DFT results

La2Ti4O11 [C2/c], (001) surface plane, 2 O termination above LaTiO, from the bulk band edges by r²SCAN → electron affinity (EA) 2.85 eV
YCuOTe [P4/nmm], (102) surface plane, CuO termination above Te, from the bulk band edges by r²SCAN → valence band maximum below the vacuum level 4.20 eV
ordered CdTe0.875Se0.125 [F-43m], antisite selenium on the cadmium sublattice, Wyckoff 16e, x = 0.13, y = 0.13, z = 0.13 by DD-RSH-CAM (remark: further charges may be stable) → zero-phonon energy for electron capture at a centre of charge +1 1.32 eV, Franck–Condon shift for electron capture at charge +1 0.51 eV, average phonon energy for electron capture in charge state +1 17 meV, Huang–Rhys factor (lower bound) for electron capture in the +1 charge state 29.3, classical activation energy for non-radiative electron capture by a centre of charge +1 0.32 eV, PL peak position for radiative electron capture by the +1 charge state 0.81 eV
Mo3Al2C [P4_132], (111) surface plane, Mo3C termination above Al and, on the other side, Al termination above 3 Al by r²SCAN → mean surface excess energy per unit area 2.32 J m-2, mean surface stress (f_xx + f_yy)/2 (tension positive) 1.6 N/m
Hf2CN [R-3m], (10-14) surface, ending in Hf2CN over Hf2CN by r²SCAN → change in distance of the outermost Hf atoms from the slab midplane on relaxation -0.11 Å, change in distance of the outermost C atoms from the slab midplane on relaxation 0.02 Å, change in distance of the outermost N atoms from the slab midplane on relaxation -0.01 Å
beta-Cs2I4O11, barium atom occupying a cesium lattice site, defect on 4e at 0.12, 0.25, 0.06, at the chemical potentials of the phases the host would decompose to by r2SCAN with HSE06 band edges → defect formation energy of the +1 charge state for E_F at the valence band edge -0.61 eV, defect formation energy of the 0 charge state for E_F at the valence band edge 2.43 eV, defect formation energy of the -1 charge state for E_F at the valence band edge 4.88 eV
Ni3PtSi2 [P4mm], (111) surface plane, Si termination above Pt by r²SCAN → work function 5.09 eV
MgZn2BeO4 [I-42m], (102) surface plane, O termination above MgZn2BeO2, from the bulk band edges by HSE → electron affinity (EA) 2.95 eV
BaAg2S2 [P-3m1], sulfur vacancy by r2SCAN with HSE06 band edges (remark: further charges may be stable) → zero-phonon energy for electron capture at a centre of charge +1 1.27 eV, Franck–Condon shift for electron capture at charge +1 0.63 eV, average phonon energy for electron capture in charge state +1 15 meV, Huang–Rhys factor (lower bound) for electron capture in the +1 charge state 41.7, classical activation energy for non-radiative electron capture by a centre of charge +1 0.16 eV, PL peak position for radiative electron capture by the +1 charge state 0.64 eV
Rb2Bi2(SeO3)3F2 [Cm], antisite rubidium on the bismuth sublattice, 2a position (0.71, 0, 0.18), optimal growth conditions for forming this defect by r2SCAN with HSE06 band edges (remark: further charges may be stable) → defect formation energy of the -1 charge state for E_F at the valence band edge 2.95 eV, defect formation energy of the -2 charge state for E_F at the valence band edge 4.29 eV
C14H14CuN4O8 [P-1], (100) surface plane, H (out of OH) termination above half a layer of H, half a layer of C, C, half a layer of H, half a layer of H, N, N, half a layer of C, C, C, half a layer of H, H, O (out of OH) and CO by r2SCAN+rVV10 → surface energy per unit area 0.33 J m-2
zinc-blende GaAs, complex of a zinc atom occupying a gallium lattice site and an oxygen atom occupying an arsenic lattice site by HSE (remark: shallow levels aren't counted) → charge state stable across the entire band gap 0 e